DFT results

crystal	case	theory	remark	result
amorphous InGaZnO<sub>4</sub> quenched at 3 K/ps	O atom (bonded to 2 In and 1 Ga at 1.83 to 2.14 Å), pristine structure from quench run 2	r²SCAN	such values missed their lab check; a learned potential made the glass	electric quadrupole coupling constant C_Q of the O-17 nucleus 5.66 MHz; electric-field-gradient (EFG) asymmetry η 0.49
the gas-phase dissociative ionization e⁻ + Mo(NtBu)2Br → Mo(NtBu)2⁺ + Br + 2 e⁻	-	r2SCAN-D4//ωB97X-D3(BJ)	not checked against measurements	thermochemical threshold at 0 K 10.37 eV
loss of one F atom from adsorbed SiHF<sub>2</sub> to the surface, forming SiHF* and F*, on Si-terminated TaSi<sub>2</sub>(10-12)	-	harmonic transition-state theory on optB88-vdW//rev-vdW-DF2	the same calculation in rev-vdW-DF2 missed its lab check on barriers; the surface itself rearranges	lg(k<sub>fwd</sub>/s⁻¹) at 200 °C 10.2; lg(k<sub>fwd</sub>/s⁻¹) at 300 °C 10.6; lg(k<sub>fwd</sub>/s⁻¹) at 400 °C 10.9; log10 of the backward rate constant in site⁻¹ s⁻¹ at 300 °C and unit coverages 9.8
a-GaZnO (Ga:Zn = 1:1)	O atom (bonded to 2 Ga and 1 Zn at 1.85 to 2.03 Å), pristine structure from quench run 1	r2SCAN with semicore states	such values missed their lab check; a learned potential made the glass	electric quadrupole coupling constant C_Q of the O-17 nucleus 6.67 MHz
adlayer of HfCp on Hf/N-terminated HfN(100)	surface cell area 1.03 nm²	optB88-vdW//rev-vdW-DF2	not checked against measurements; the program warned about an electronic state	adlayer formation energy per adsorbate at 4.9/nm², with bulk Hf, gaseous CH<sub>4</sub> and gaseous H<sub>2</sub> as reference states 4.47 eV
sapphire (Al<sub>2</sub>O<sub>3</sub>)	zirconium-for-aluminum substitution, charge 0, spin 1/2, about C1 symmetry, nucleus: Zr with 6 O at 1.99 to 2.19 Å, part of the defect and with the most spin	PBEsol on HSE06 geometries	hardly checked against measurements for such a metal; the orbital term is left out, and may be large; the isotropic part lacks core polarization	⁹¹Zr anisotropic hyperfine coupling constant b (A∥ = a + 2b) 27.9 MHz
5-layer stack of BN in Ab Ca Ab Bc Ca stacking	stacking sequence read from the bottom up, capital letters denote anions	r2SCAN+rVV10	not checked against measurements	M-point conduction-band minimum (CBM) measured from the upper-surface vacuum level -1.058 eV; fraction of the CBM probability density in layer 1 from the bottom 1 %; fraction of the CBM probability density in layer 2 from the bottom 7 %; fraction of the CBM probability density in layer 3 from the bottom 23 %; fraction of the CBM probability density in layer 4 from the bottom 40 %; fraction of the CBM probability density in layer 5 from the bottom 29 %
clean tungsten (110) versus OH-terminated amorphous SiO<sub>2</sub> (4.1 OH/nm²)	initial uptake of tricarbonyl(trimethylenemethane)ruthenium after the inhibitor 3-hexyne (100 Pa; a layer with a one-molecule gap in each cell wherever it stays), 10 Pa precursor partial pressure	transition-state theory on optB88-vdW//r2SCAN+rVV10 (no better than guessing on published processes)	r2SCAN+rVV10 missed its lab check on sticking probabilities; first steps on ideal surfaces, not a film's selectivity; one patch of a glass that a learned potential made; the reference surface relaxed to a lower form; the slab has a lower form; this approach missed its lab check on selectivity; uptake on W(110) is rough	log10 of the ratio of the uptake rate on W(110) to that on SiO<sub>2</sub> at 150 °C -0.4